Calculated properties

HSE06 ΔSCF predicts that an N atom (bonded to 4 Ga at 1.91 to 1.99 Å; 2.3 Å from the defect's centre; 3.6 Å into the GaN from the interface at the N face (000-1) of GaN) at interstitial H (charge -1; 2.3 Å into the GaN from the interface at the N face (000-1) of GaN) in a stack of pseudomorphic Al0.25Ga0.75N/GaN(0001) (remark: atoms' shifts narrowly missed their lab check; one small model of the interface; the alloy is an ordered stand-in) has a N 1s binding energy shift referenced to the average in the interior of defect-free GaN of -0.62 eV.
PBEsol ΔSCF on HSE06 geometries predicts that an N atom (bonded to 1 Si at 1.83 Å and 3 Ga at 1.93 to 1.96 Å; 3.1 Å from the defect's centre; 0.7 Å into the GaN from the interface at the N face (000-1) of GaN) at an N dangling bond (backed by three Ga) with O in place of the N (charge 0; 1.1 Å into the GaN from the interface at the N face (000-1) of GaN) in a stack of GaN with SiO2 films on its polar faces (remark: atoms' shifts narrowly missed their lab check; one small model of the interface) has a N 1s binding energy shift with respect to the same atom without the defect of 0.09 eV, a N 1s binding-energy shift excluding final-state screening, vs. the same atom with no defect of 0.10 eV and a final-state contribution to the N 1s core-level shift relative to the same atom without the defect of -0.01 eV.
HSE06 ΔSCF on r²SCAN geometries predicts that Be on Ga's site next to Sc on Ga's site in wurtzite GaN (P63mc) (charge -1, atom: N with 1 Be at 1.79 Å, 2 Ga at 1.92 Å and 1 Sc at 2.04 Å, 1.8 Å from the defect) (remark: such values missed their lab check) has a N 1s core-level shift relative to the perfect crystal of -1.30 eV.
RPBE ΔSCF on r²SCAN+rVV10 geometries predicts that an N atom (in C8H20N2Si; bonded to 2 C and Si, and to Ir of the surface) of reacted SiH2(NEt2)2 (split into C8H20N2Si (on Ir) and 2 × H (on Ir)) on clean Ir(111) (adsorbed at a surface density of 0.63 × 10¹⁴ per cm²) (remark: not checked against measurements; other products may be lower) has a core-level N 1s binding-energy shift (relative to N bonded to 2 C and Si in gaseous SiH2(NEt2)2, after adding the adsorbate-free surface's work function) of 0.70 eV.
HSE06 ΔSCF on r²SCAN+rVV10 geometries predicts that an N atom (bonded to 2 C and Hf, and to Hf of the surface) of intact adsorbed Hf(NEtMe)4 on fluorinated (-111) surface of monoclinic HfO2 with 18.3 F atoms per nm² (adsorbed at a surface density of 0.76 × 10¹⁴ per cm²) (remark: not checked against measurements; the surface is metastable, as it has a lower form; a bond of the surface opens) has a N 1s binding energy shift vs. N bound to 2 C and Hf in gaseous TEMAH of 2.40 eV.
PBEsol ΔSCF on r²SCAN geometries predicts that Hf on Al's site next to N on O's site in rhombohedral LaAlO3 (R-3c) (charge 0, atom: N with 1 Al at 1.86 Å, 1 Hf at 1.98 Å and 4 La at 2.51 to 2.91 Å, part of the defect) (remark: such values missed their lab check) has a N 1s core-level shift with respect to N_O in the -1 charge state of 0.41 eV.
r²SCAN ΔSCF on r²SCAN+rVV10 geometries gives an N atom (in C6H18N3Zr; bonded to 2 C and Zr, and to Si of the surface) of reacted Zr(NMe2)4 (split into C6H18FN3Zr (with F from the slab, on O and Si) and C2H6N (on Si)) on F-terminated α-cristobalite SiO2(101) (4.9 F/nm²) (adsorbed at a surface density of 0.61 × 10¹⁴ per cm²) (remark: not checked against measurements; other products may be lower) a N 1s core-level shift relative to N bonded to 2 C and Zr in gas-phase Zr(NMe2)4 of 2.30 eV, an initial-state contribution to the N 1s core-level shift relative to N bonded to 2 C and Zr in gas-phase Zr(NMe2)4 of 2.69 eV and a final-state component of the N 1s XPS shift relative to N with 2 C and Zr neighbors in gaseous tetrakis(dimethylamido)zirconium of -0.39 eV.
HSE06 ΔSCF on r²SCAN+rVV10 geometries gives an N atom (in C4H12N2Sn; bonded to 2 C and Sn) of reacted Sn(NMe2)4 (split into C4H12N2Sn (on Al and N), C2H6N (on Al and N) and C2H6N (on Al)) on pristine AlN(10-10) (adsorbed at a surface density of 0.59 × 10¹⁴ per cm²) (remark: not checked against measurements; other products may be lower) a N 1s core-level shift (CLS) referenced to N with 2 C and one Sn as bonded neighbors in the isolated Sn(NMe2)4 molecule of -1.43 eV.
HSE06 ΔSCF on r²SCAN+rVV10 geometries gives an N atom (bonded to 2 N, and to Ti of the surface) of intact adsorbed benzotriazole on pristine (101) facet of anatase TiO2 (adsorbed at a surface density of 0.86 × 10¹⁴ per cm²) (remark: not checked against measurements) a core-level N 1s binding-energy shift (relative to N bonded to 2 N in gaseous benzotriazole) of 0.09 eV.
HSE06 ΔSCF on r²SCAN+rVV10 geometries predicts that an N atom (in C6H18N3Zr; bonded to 2 C and Zr; one of 3 alike) of the adsorbed product of the step Ge-H* + Zr(NMe2)4 → Ge-Zr(NMe2)3* + HNMe2 on dimerized Ge(100) (2×1) with a monolayer of H, one on each dimer atom (adsorbed at a surface density of 0.78 × 10¹⁴ per cm²) (remark: not checked against measurements; the product may have lower forms) has a N 1s core-level shift relative to N bonded to 2 C and Zr in gas-phase Zr(NMe2)4 of 0.05 eV.
HSE06 ΔSCF on r²SCAN geometries predicts that a nitrogen-on-oxygen substitution neighboring a nitrogen-on-oxygen substitution (N_O–N_O) in zircon (ZrSiO4) (charge 0, atom: N with 1 N at 1.52 Å, 1 Si at 1.70 Å and 1 Zr at 2.07 Å, part of the defect) (remark: such values missed their lab check) has a N 1s core-level shift with respect to N_O in the -1 charge state of 2.47 eV.
r²SCAN ΔSCF on r²SCAN+rVV10 geometries gives an N atom (in C9H24HfN3; bonded to 2 C and Hf) of the adsorbed product of the step Hf(NEtMe)4 → Hf(NEtMe)3* + NEtMe* on bare (10-10) facet of hexagonal wurtzite ZnO (adsorbed at a surface density of 0.75 × 10¹⁴ per cm²) (remark: not checked against measurements; the product may have lower forms) a N 1s binding energy shift vs. N bound to 2 C and Hf in gaseous TEMAH of 0.07 eV.
PBEsol ΔSCF on r²SCAN+rVV10 geometries gives an N atom (bonded to 2 C and Hf, and to Al of the surface) of intact adsorbed HfCp(NMe2)3 on pristine NiAl(110) (adsorbed at a surface density of 1.08 × 10¹⁴ per cm²) (remark: not checked against measurements; the hole is probably overscreened in this small cell) a core-level N 1s binding-energy shift (relative to N bonded to 2 C and Hf in gaseous HfCp(NMe2)3, a mean over 3 such atoms, after adding the adsorbate-free surface's work function) of 0.68 eV.
PBEsol ΔSCF on HSE06 geometries gives an N atom (bonded to 1 H at 1.00 Å and 2 Si at 1.67 to 1.73 Å; bonded to the added H; 3.9 Å into the amorphous Si3N4 from the interface at the N face (000-1) of Al0.25Ga0.75N) at interstitial H (charge +1; 4.7 Å into the amorphous Si3N4 from the interface at the N face (000-1) of Al0.25Ga0.75N) in a stack of Al0.25Ga0.75N with Si3N4 films on its polar faces (remark: atoms' shifts narrowly missed their lab check; one small model of the interface; includes this model's interface dipole) a N 1s binding energy shift referenced to the average in the interior of defect-free Al0.25Ga0.75N of 0.35 eV, an initial-state (IS) core-level shift ΔEIS of N 1s, with the mean binding energy inside the defect-free Al0.25Ga0.75N taken as zero of -0.56 eV and a screening contribution to the N 1s core-level shift, referenced to the average inside the Al0.25Ga0.75N without the defect of 0.91 eV.
PBEsol ΔSCF on r²SCAN+rVV10 geometries predicts that an N atom (in C5H16NSi, which has no bond to the surface; bonded to H, 2 C and Si; donating an H bond to S) of reacted SiMe3(NMe2) (turned into C5H16NSi (with H from the slab, with no bond to the surface)) on zinc-blende ZnS(110), with one H2S for each top Zn, a third of them split into SH and H (coverage 0.82 per nm²) (remark: not checked against measurements; the surface is metastable, as it has a lower form; other products may be lower) has a N 1s core-level shift relative to N bonded to 2 C and one Si in gas-phase SiMe3(NMe2) of 2.43 eV.
r²SCAN ΔSCF on r²SCAN+rVV10 geometries predicts that an N atom (bonded to 2 C and Hf, and to La of the surface; one of 3 alike) of intact adsorbed Hf(NMe2)4 on clean hexagonal La2O3(0001) (adsorbed at a surface density of 0.83 × 10¹⁴ per cm²) (remark: not checked against measurements; a little less sure, as it converged slowly) has a N 1s binding energy shift relative to N bonded to 2 C and one Hf in gas-phase TDMAH of -0.55 eV and a ΔBE_final-state(N 1s) vs. N bonded to 2 C and Hf in Hf(NMe2)4(g) of -1.01 eV.
r²SCAN ΔSCF on r²SCAN+rVV10 geometries predicts that an N atom (in C8H20N2Si; bonded to H, C and Si) of reacted SiH2(NHtBu)2 (split into C8H20N2Si (on O and Ru) and 2 × H (on Ru)) on Ru(0001), with a quarter layer of O in hcp hollows (2×2) (coverage 0.57 per nm²) (remark: not checked against measurements; other products may be lower) has a core-level N 1s binding-energy shift (relative to N bonded to H, C and Si in gaseous SiH2(NHtBu)2, after adding the adsorbate-free surface's work function) of -0.73 eV, an initial-state part of the N 1s shift (relative to N bonded to H, C and Si in gaseous SiH2(NHtBu)2, after adding the adsorbate-free surface's work function) of 1.09 eV and a final-state (screening) part of the N 1s shift (relative to N bonded to H, C and Si in gaseous SiH2(NHtBu)2, after adding the adsorbate-free surface's work function) of -1.82 eV.
PBEsol ΔSCF on r²SCAN geometries gives Be on B's site next to interstitial H in BN (F-43m) (charge 0, atom: N with 3 B at 1.53 to 1.54 Å and 1 Be at 1.56 Å, 1.6 Å from the defect) (remark: such values missed their lab check) a N 1s core-level shift relative to the perfect crystal of -0.70 eV.
PBEsol ΔSCF on r²SCAN+rVV10 geometries gives an N atom (bonded to H, and to 3 Rh of the surface) of intact adsorbed NH on clean Rh(111) (adsorbed at a surface density of 1.01 × 10¹⁴ per cm²) (remark: not checked against measurements) a XPS chemical shift of N 1s vs. N bonded to 3 H in NH3(g) (adsorbate-free surface work function added) of -2.35 eV.
CCSD(T) with a fixed core hole on r²SCAN+rVV10 geometries predicts that an N atom (bonded to 3 Si) of gaseous trisilylamine (SiH3(NSi2H6)) (free gas-phase molecule) has a N 1s XPS peak shift in binding energy, referenced to N with 3 bonded H neighbours in NH3 vapour of -1.69 eV.
HSE06 ΔSCF on r²SCAN+rVV10 geometries gives an N atom (in C6H16N2Zr; bonded to 2 C and Zr; one of 2 alike) of the adsorbed product of the step O-H* + O-Zr(NEtMe)3* → (O)2Zr(NEtMe)2* + HNEtMe (earlier: Zr(NEtMe)4 binds at O-H and loses NEtMe as HNEtMe) on am-InGaZnO4 with a surface OH concentration of 6.9 per nm² (adsorbed at a surface density of 0.86 × 10¹⁴ per cm²) (remark: not checked against measurements; one small patch, and a learned potential made the glass; the surface is metastable, as it has a lower form; the product may have lower forms) a N 1s core-level shift (CLS) referenced to N bonded to 2 C and Zr in a free Zr(NMeEt)4 molecule of -0.39 eV.
HSE06 ΔSCF gives an N atom (bonded to 3 Si at 1.77 to 1.82 Å; 2.9 Å from the defect's centre; 0.9 Å into the 4H-SiC from the interface at the C face (000-1) of 4H-SiC) at interstitial H (charge -1; 0.2 Å into the amorphous SiO2 from the interface at the C face (000-1) of 4H-SiC) in a stack of nitrided SiO2 on the (0001) and (000-1) faces of 4H-SiC (remark: atoms' shifts narrowly missed their lab check; one small model of the interface; atoms move off their sites) a N 1s binding energy shift with respect to the same atom without the defect of -0.45 eV.
HSE06 ΔSCF on r²SCAN geometries predicts that a nitrogen-on-selenium substitution neighboring an indium-on-zinc substitution (N_Se–In_Zn) in sphalerite zinc monoselenide (charge 0, atom: N with 3 Zn at 1.99 Å and 1 In at 2.12 Å, part of the defect) (remark: such values missed their lab check) has a N 1s core-level shift with respect to N_Se in the -1 charge state of 0.72 eV.
PBEsol ΔSCF on r²SCAN geometries predicts that antisite oxygen on the nitrogen sublattice neighboring an aluminum-on-silicon substitution (O_N–Al_Si) in sinoite (disilicon dinitride oxide) (charge 0, atom: N with 2 Si at 1.69 Å and 1 Al at 1.80 Å, 1.8 Å from the defect) (remark: such values missed their lab check) has a N 1s core-level shift relative to the perfect crystal of -0.70 eV.
r²SCAN ΔSCF predicts that an oxygen-on-phosphorus substitution neighboring a nitrogen-on-phosphorus substitution (O_P–N_P) in cubic gallium monophosphide (charge -1, atom: N with 4 Ga at 2.01 to 2.08 Å, part of the defect) (remark: such values missed their lab check; one k-point can split like atoms by about 0.3 eV) has a N 1s core-level shift with respect to N_P in the 0 charge state of -0.55 eV, an initial-state term of ΔEB(N 1s) (reference: N on the P site, defect charge 0) of -0.56 eV and a final-state contribution to the N 1s core-level shift relative to N on the P site in charge state 0 of 0.01 eV.
PBEsol ΔSCF on HSE06 geometries predicts that an N atom (bonded to 3 Ge at 1.82 to 1.92 Å; 3.7 Å from the defect's centre; 0.9 Å into the amorphous GeO2 from the interface) at a Ge dangling bond (backed by three Ge) (charge -1; 0.5 Å into the Ge from the interface) in a stack of GeO2/Ge(001) structure after nitridation (remark: atoms' shifts narrowly missed their lab check; one small model of the interface) has a N 1s binding energy shift with respect to the same atom without the defect of -0.28 eV, a N 1s binding-energy shift excluding final-state screening, vs. the same atom with no defect of -0.29 eV and a final-state contribution to the N 1s core-level shift relative to the same atom without the defect of 0.01 eV.
HSE06 ΔSCF on r²SCAN+rVV10 geometries gives an N atom (in C8H21N2Si; bonded to 2 C and Si, and to Si of the surface) of reacted SiH2(NEt2)2 (split into C8H21N2Si (on N and Si) and H (on Si)) on clean (0001) surface of β-Si3N4 (adsorbed at a surface density of 0.67 × 10¹⁴ per cm²) (remark: not checked against measurements; the surface is metastable, as it has a lower form; other products may be lower) a core-level N 1s binding-energy shift relative to N bonded to 2 C and Si in gaseous SiH2(NEt2)2 of 2.42 eV.
RPBE ΔSCF on r²SCAN+rVV10 geometries predicts that an N atom (in C8H21N2Si; bonded to 2 C and Si; one of 2 alike) of reacted SiH2(NEt2)2 (split into C8H21N2Si (on O) and H (on Mo)) on p(2×1)-O/Mo(110) (0.5 ML, threefold hollow) (adsorbed at a surface density of 0.55 × 10¹⁴ per cm²) (remark: not checked against measurements; other products may be lower) has a core-level N 1s binding-energy shift (relative to N bonded to 2 C and Si in gaseous SiH2(NEt2)2, after adding the adsorbate-free surface's work function) of -0.40 eV.
RPBE ΔSCF on r²SCAN+rVV10 geometries predicts that an N atom (in C6H18N3Si; bonded to 2 C and Si, and to Co of the surface; one of 2 alike) of reacted SiH(NMe2)3 (split into C6H18N3Si (on Co) and H (on Co)) on bare Co(0001) (coverage 1.19 per nm²) (remark: not checked against measurements; other products may be lower) has a chemical shift ΔEb of the N 1s core level, vacuum-referenced by adding the adsorbate-free surface's work function, relative to N bound to 2 C and Si in an isolated HSi(NMe2)3 molecule of -0.13 eV.
r²SCAN ΔSCF on HSE06 geometries gives an N atom (bonded to 3 Ga at 1.83 to 1.84 Å; 2.1 Å from the defect's centre; 4.2 Å into the GaN from the interface at the Ga face (0001) of GaN) at a Ga vacancy (charge -3; 3.4 Å into the GaN from the interface at the Ga face (0001) of GaN) in a stack of Al2O3/GaN(0001) stack (remark: atoms' shifts narrowly missed their lab check; one small model of the interface; the glass has partly ordered; includes a wider rearrangement of the stack) a N 1s binding energy shift with respect to the same atom without the defect of -2.43 eV.
PBEsol ΔSCF on r²SCAN+rVV10 geometries gives an N atom (in C4H12NSi; bonded to 2 C and Si, and to Ta of the surface) of reacted SiMe3(NMe2) (split into C4H12NSi (on Ta), CH2 (on Ta) and H (on Ta)) on bare θ-TaN(0001), ending in Ta (adsorbed at a surface density of 1.12 × 10¹⁴ per cm²) (remark: not checked against measurements; the surface is metastable, as it has a lower form; other products may be lower) a core-level N 1s binding-energy shift (relative to N bonded to 2 C and Si in gaseous SiMe3(NMe2), after adding the adsorbate-free surface's work function) of 0.46 eV.
PBEsol ΔSCF on r²SCAN geometries gives a nitrogen-on-oxygen substitution neighboring a calcium-on-aluminum substitution (N_O–Ca_Al) in sapphire (aluminium oxide) (charge 0, atom: N with 1 O at 1.60 Å, 3 Al at 1.87 to 1.93 Å and 1 Ca at 2.21 Å, part of the defect) (remark: such values missed their lab check) a N 1s core-level shift with respect to N_O in the -1 charge state of 3.89 eV.